Calculated properties

ωB97M-V/SMD//B3LYP-D4 predicts that the first intermediate in the aqueous cleavage of the Si-N bond of SiF2-NH in the ring SiF2NH(SiH2NH) (a cluster model of silicon nitride) by HF with H3O⁺ (3 further explicit waters, etchant at 1 mol/L, its parts already together, associative path; at this point: adduct) has a Wiberg bond index (WBI) for the Si-N bond to the departing group of 0.79, a partial charge on the central Si from IAO population analysis of 1.96 e and an IAO partial charge of the leaving nitrogen atom of -1.18 e. r2SCAN+rVV10//rev-vdW-DF2 predicts that Si3H8 adsorbed on Si-terminated IrSi(011) (axes b < a < c) precovered with 4.4 PF3 per nm² (1.57 nm² cell) (remark: the same calculation in rev-vdW-DF2 missed its lab check on clean surfaces) has an adsorption energy E_ads (negative = bound) of -0.42 eV. r2SCAN predicts that Mg replacing In (MgIn) in bixbyite In₂O₃ (Ia3̄) (In site in a shell of 6 O, mean radius 2.19 Å, charge states +1 and 0 with net moments of 2 μB and 1 μB respectively) (remark: the same atoms are lower as another defect; one charge would lose its carrier to a band; such values missed their lab check) has an effective phonon frequency ħΩ for charge state +1 in the +1/0 configuration coordinate diagram of 27 meV, a relaxation energy in charge state 0, from the equilibrium geometry of charge state +1 of 0.29 eV, a Huang–Rhys factor S for relaxation in charge state 0 from the geometry of charge state +1 of 5.1, an effective phonon frequency ħΩ for charge state 0 in the +1/0 configuration coordinate diagram of 37 meV and an emission bandwidth at 0 K for electron capture by a center of charge +1 of 0.33 eV. HSE06 predicts that a pair made of Si replacing Ge and Al replacing Ge (SiGe–AlGe) in alpha-quartz GeO₂ (charge +1, spin 1, about C1 symmetry, nucleus: Al with 4 O at 1.68 to 1.84 Å, part of the defect, 1.84 Å from the atom with the most spin) (remark: the isotropic part lacks core polarization) has a ²⁷Al principal hyperfine constant A_ii (smallest in magnitude) of -23.0 MHz, an aluminum-27 A-tensor principal value ranked second by magnitude of -23.9 MHz and a principal ²⁷Al hyperfine coupling of largest magnitude of -25.7 MHz. HSE06 predicts that As on Ge's site next to a vacancy of Ge in diamond-cubic Ge (Fd-3m) (at the measured lattice, charge 0, spin 1/2, about Cs symmetry, nucleus: Ge with 4 Ge at 2.44 to 2.48 Å, 2.48 Å from the atom with the most spin, mean of 2 alike) (remark: probably depends on the cell's size; sensitive to the k-mesh) has a ∫(ρ↑ − ρ↓) dV over the atom's Voronoi cell of 0.046 electrons, a net s-electron spin within the atom's projector augmented-wave sphere of 0.002 electrons, a p-orbital spin population in the atom's PAW sphere of 0.020 electrons and a d-projected spin magnetization within the atom's PAW sphere of 0.003 electrons. DD-RSH-CAM predicts that Ir replacing Ti (IrTi) in lead zirconium titanium oxide Pb₂ZrTiO₆ (R3m) has an emission bandwidth at 300 K for electron capture by a center of charge 0 of 0.63 eV. PBEsol on HSE06 geometries predicts that Co replacing Al (CoAl) in α-Al₂O₃ (R3̄c) (charge -2, spin 1, about C3 symmetry, nucleus: Al with 6 O at 1.78 to 2.00 Å, 3.56 Å from the atom with the most spin, mean of 3 alike) (remark: the isotropic part lacks core polarization) has a ²⁷Al Fermi contact coupling A_iso of 1.22 MHz and a ²⁷Al anisotropic hyperfine constant b (A∥ = a + 2b) of 0.42 MHz. r2SCAN gives an In atom (bonded to 5 O; to 6 O without the defect; 2.28 Å from the defect) at an O vacancy (charge +2; the missing O was bonded to 2 In and 1 Zn; nearest metals Zn at 2.2 Å, In at 2.3 Å, In at 2.9 Å, Ga at 3.0 Å and In at 3.6 Å) in amorphous indium gallium zinc oxide with an atomic ratio of In:Ga:Zn = 10:1:1 (remark: such values missed their lab check, which had only other elements; a learned potential made the glass) a nuclear quadrupole interaction constant C_Q(¹¹⁵In) of -222 MHz and a η (EFG) of 0.74. r2SCAN predicts that an O atom (bonded to 1 In and 2 Ga; 2.94 Å from the defect) at an O vacancy holding one H (charge -1; as H on metal; the missing O was bonded to 2 Ga and 1 Zn; nearest metals Ga at 1.4 Å, Ga at 2.1 Å, Zn at 2.6 Å, Ga at 2.9 Å and Ga at 3.1 Å) in amorphous indium gallium zinc oxide with an atomic ratio of In:Ga:Zn = 1:2:1 (remark: such values missed their lab check; a learned potential made the glass; it may ionize in a larger cell; metals trap two of the electrons, and in HSE06 such forms are almost never as stable as charge +1) has a ¹⁷O quadrupolar coupling constant C_Q of 5.68 MHz and a η (EFG) of 0.84. HISS predicts that Y on Zr's site in HfZrO4 (Pc) (net spin 2 μB at charge +1 and 1 μB at charge 0) (remark: the same atoms are lower as another defect; the host also self-traps holes; such barriers missed their lab check, and real ones can be far lower) has a hole capture barrier E_b (classical, CCD, initial charge state q = 0) of 0.03 eV and a hole capture barrier from Marcus theory (initial charge state 0) of 0.03 eV. HSE06 gives a pair made of interstitial C and an Al substitutional (Cᵢ–Al_C) in C (Fd3̄m) (ground-state configuration in each charge state) (remark: the spin is unsure) a lowest principal value of the defect elastic dipole, q = -1, Fermi energy at the valence-band maximum (expansion positive) of 40.3 eV, an intermediate principal value of the elastic dipole tensor (positive = expansive) for charge state -1, Fermi level at the VBM of 46.6 eV and a maximum eigenvalue of the elastic dipole tensor P_ij for q = -1 and E_F = E_VBM (positive = expansive) of 92.8 eV. rev-vdW-DF2 gives a substitutional Co atom in the top layer of Ru(101̄0) (remark: its moment differs between functionals, so its structure may too) a net change in the slab magnetic moment of 1.4 μB. PBEsol gives a single Zr adatom on monolayer 1T-HfS2 (remark: the same calculation in r2SCAN+rVV10 missed its lab check on metal adatoms) an adatom adsorption energy E_ads (gas-phase atom as zero, negative if bound) of -6.166 eV. r2SCAN gives an O atom (bonded to 2 In and 3 Zn; to 2 In and 2 Zn without the defect; 3.10 Å from the defect) at interstitial H (charge +1; as a hydroxyl; nearest metals In at 2.6 Å, In at 2.7 Å, In at 2.8 Å, Zn at 3.0 Å and In at 3.1 Å) in amorphous indium-zinc oxide (1:1 In:Zn) (remark: such values missed their lab check; a learned potential made the glass) a ¹⁷O quadrupolar coupling constant C_Q of 0.86 MHz and a η (EFG) of 0.51. r2SCAN-D4/SMD//B3LYP-D4 gives the aqueous cleavage of the Si-N bond of Si(NH2)F2-N(SiH3)2 (a cluster model of silicon nitride) by two HF (3 further explicit waters, etchant at 1 mol/L, its parts already together, associative path) (remark: this method missed its lab check; the change with temperature is unreliable; rough, as its top isn't a saddle; ωB97M-V's Si-N barriers are far below those from measured etch rates) a log10 k (Eyring, per bond, k in s⁻¹, 80 °C, 1 M preassociated etchant) of 6.5. r2SCAN+rVV10 predicts that the clean GaN(101̄0) surface with an adsorbed Mn_5 cluster (lowest total energy among the structures sampled, no cluster-surface reaction) (remark: this method missed its lab check; the intact adatom is only metastable) has an E_b/n relative to isolated adatoms (positive = attractive) of 0.41 eV and a binding energy of one atom to the rest of the adsorbed cluster, relative to an isolated adatom (positive if bound) of 1.05 eV. LAK ΔSCF on r2SCAN geometries gives an In atom (neighbours O at 2.03, 2.08, 2.09 and 2.10 Å; nearest metal In at 3.13 Å; 2.41 Å from the defect) at an O vacancy (charge +2; the missing O was bonded to 4 In; nearest metals In at 2.2 Å, In at 2.4 Å, In at 2.5 Å, In at 2.7 Å and In at 3.6 Å) in amorphous indium gallium zinc oxide with an atomic ratio of In:Ga:Zn = 4:1:1 (remark: not checked against measurements; a learned potential made the glass; without the cell's charged background, about 0.2 eV higher per unit of positive charge) an In 3d XPS binding energy shift vs. the mean over In atoms in the defect-free film of 0.76 eV. LC-ωPBE-D3(BJ)/SMD//B3LYP-D4 predicts that rupture of the In-N linkage in the InF₂(H₂O)-NHIn(OH)₂(H₂O) cluster (a model of InN) by H₂O₂ with its O-O bond intact, in water (plus 3 explicit H2O, etchant conc. 1 M, route beginning with attachment of the incoming group to the metal) (remark: this method missed its lab check; the metal has fewer neighbors than in many solids, so may react far more easily than its film; the metal may hold too few waters; ωB97M-V's barriers on metals are below measured ones; forms with a further bridge, which can be much lower, were left out) has a Gibbs free energy of activation ΔG‡ at 25 °C for the greatest climb from the reactants or any previously reached minimum of 72.2 kJ/mol and a common logarithm of the transition-state theory (TST) rate per bond per second in 1 molar etchant at 25 °C of 0.1. HSE06 ΔSCF gives a C atom (bonded to 1 H at 1.09 Å and 3 Si at 1.86 to 1.90 Å; bonded to the added H; 2.2 Å into the 4H-SiC from the interface) at a Si vacancy with added 2 H (charge 0; 2.1 Å into the 4H-SiC from the interface) in a stack of SiO₂/4H-SiC(112̄0) (remark: atoms' shifts narrowly missed their lab check; one small model of the interface) a ΔBE(C 1s) vs. the interior average of defect-free 4H-SiC of 0.07 eV. HSE06 on r2SCAN geometries gives an In atom (bonded to 5 O; to 6 O without the defect; 3.42 Å from the defect) at an O vacancy (charge +2; the missing O was bonded to 3 In; nearest metals In at 2.1 Å, In at 2.5 Å, In at 2.8 Å, Zn at 3.0 Å and Zn at 3.3 Å) in amorphous indium-zinc oxide (2:1 In:Zn) (remark: such values missed their lab check, which had only other elements; a learned potential made the glass; includes a lasting rearrangement of the glass) a nuclear quadrupole interaction constant C_Q(¹¹⁵In) of 214 MHz. r2SCAN ΔSCF predicts that an O atom (neighbours Ga at 1.82 Å (which has 4 O), In at 2.08 Å (6 O), In at 2.13 Å (5 O)) in amorphous indium gallium zinc oxide with an atomic ratio of In:Ga:Zn = 3:1:1 (melt-quench model no. 6, without defects) (remark: not checked against measurements; a learned potential made the glass) has an O 1s XPS binding energy shift vs. the mean over O atoms in the defect-free film of -0.04 eV. r2SCAN+rVV10 predicts that the reaction Si-H* + La(iPrCp)3 → Si-La(iPrCp)2* + iPrCpH (ligand exchange on a hydrogen-ended surface) on Si(100)-(2×1), with one H on each dimer atom (1.18 nm² cell) (remark: crowded by its periodic images) has a Δμ_⊥ per cell (TS minus unreacted surface, positive toward vacuum) of 0.40 e Å. r2SCAN gives C substituting for Si at an a-type threading edge dislocation (TED) in SiC (P6₃mc) (4H, Burgers vector b = 1/3⟨11-20⟩, dislocation line ∥ [0001], (11̄00) glide plane, most stable core found, one defect every 10.1 Å along the dislocation) (remark: this method missed its lab check in Si; the core shifts or is rebuilt, so it depends on the defects' spacing; may not be converged with the cell's size; a better reconstructed core would probably bind less) an E_b to the dislocation (E_b > 0 attractive), E_F − E_VBM = 0.69 eV of 4.14 eV and an E_b to the dislocation (E_b > 0 attractive), E_F − E_VBM = 1.38 eV of 4.14 eV. r2SCAN gives a pair made of interstitial H and N replacing O (Hᵢ–N_O) in alpha-quartz SiO₂ (P3₂21) (net magnetization 1 μB (q = +1), 0 μB (q = 0)) a mass-weighted displacement ΔQ between charge states +1 and 0 of 1.74 amu^½ Å and a largest atomic displacement between the +1 and 0 charge states of 0.16 Å. r2SCAN ΔSCF on r2SCAN+rVV10 geometries predicts that a Cl atom (bonded to Al, and to Zn of the surface; Cl-Al 2.38 Å, Cl-surface Zn 2.30 Å) of intact adsorbed AlCl3 on hydroxylated (0001) surface of wurtzite ZnO with 5.6 bridging OH groups per nm² (adsorbate coverage of 0.92 per nm²) (remark: its lab check passed, but had no case like this; the slab has an unscreened polarization field; partly dissociated, with a bond stretched by over 18%; the slab's own field lowers the top's lines by roughly 0.2 eV against the substrate's; at best metastable, as a reacted form is lower; a bond of the surface opens) has an E_B(Cl 2p3/2) (adsorbate-free surface E_vac = 0, calibrated to one experimental line) of 202.11 eV. HSE06 ΔSCF on r2SCAN+rVV10 geometries gives a surface O atom (bonded to 2 Hf, and to Si of the adsorbate; 0.1 Å above the adsorbate-free surface's top heavy atom; one of 2 alike) beside the adsorbed product of the step SiCl3* → SiCl2* + Cl* (earlier: Si2Cl6 dissociates at its bond to SiCl3; SiCl3 = trichlorosilyl) on bare monoclinic HfO2(-111) (coverage 0.76 per nm²) (remark: its lab check passed, but had no case like this; the product may have lower forms) an E_B(O 1s) (adsorbate-free surface E_vac = 0, calibrated to one experimental line) of 536.78 eV and an oxygen 1s core-electron binding energy shift (ΔCEBE) from the same level in the substrate of 1.30 eV. LAK on r2SCAN geometries gives an In atom (bonded to 6 O; to 5 O without the defect; 3.94 Å from the defect) at an O vacancy (charge 0; the missing O was bonded to 4 In; nearest metals In at 2.0 Å, In at 2.1 Å, In at 2.2 Å, In at 2.6 Å and Ga at 3.5 Å) in amorphous indium gallium zinc oxide with an atomic ratio of In:Ga:Zn = 3:1:2 (remark: such values missed their lab check, which had only other elements; a learned potential made the glass; includes a lasting rearrangement of the glass) a nuclear quadrupole interaction constant C_Q(¹¹⁵In) of 110 MHz. HISS predicts that a single O vacancy in the near-interface region of an amorphous Al₂O₃/(2̄01)-oriented β-Ga₂O₃ structure (1.0 Å into the amorphous Al2O3 from interface 2, total charge 0, reaction: the O vacancy + H2 → 2 H on its cations) (remark: one path at one site in one model; not checked against measurements) has a relative energy of the initial state (zero: separated neutral site and H₂ gas molecule) of 0.46 eV, a ΔE_TS vs. neutral site + H₂(g) of 1.65 eV and an energy change from the isolated neutral site and gaseous H₂ to the final state of -1.57 eV. r2SCAN with HSE06 band edges gives Sb replacing Mg (SbMg) in magnesium zinc selenide MgZn₃Se₄ (P4̄3m) (ordered phase of the alloy, optimal growth conditions for incorporation, chemical potentials of 0 eV (Sb) and -2.46 eV (Mg) relative to their elemental references) (remark: the defect may not keep this charge in a larger cell; not checked against measurements) a defect formation energy at the valence band maximum (q = -2) of 7.77 eV and a defect formation energy at the valence band maximum (q = -3) of 10.87 eV. HSE06 on r2SCAN geometries predicts that an O atom (bonded to 2 In and 1 Ga; 3.91 Å from the defect) at an O vacancy holding two H (charge +2; as one H on metal and a hydroxyl; the missing O was bonded to 2 In and 2 Ga; nearest metals Ga at 1.9 Å, Ga at 2.4 Å, In at 2.5 Å, In at 3.0 Å and In at 3.4 Å) in amorphous indium gallium zinc oxide with an atomic ratio of In:Ga:Zn = 2:3:1 (remark: such values missed their lab check; a learned potential made the glass) has a ¹⁷O quadrupolar coupling constant C_Q of 4.51 MHz. ωB97M-V//ωB97X-D3(BJ) gives an intermediate of the gas-phase silylation Ta((CH3)3CN)(N(CH3)2)3 + SiHCl3 → Ta((CH3)3CN)(N(CH3)2)2(SiCl3) + HN(CH3)2 (total spin 0, its only reacting bonds being the reactant-side Ta-N and the product-side H-N) (remark: not checked against measurements) a relative enthalpy at 298 K (vs. separated reactants) of -12.9 kJ/mol. HSE06 predicts that a pair made of a Zn monovacancy and Ag replacing Zn (VZn–AgZn) in zinc-blende ZnS (ground-state configuration in each charge state) (remark: the pair may not be bound; not checked against measurements) has a (−2/−3) charge transition level above the VBM of 1.89 eV.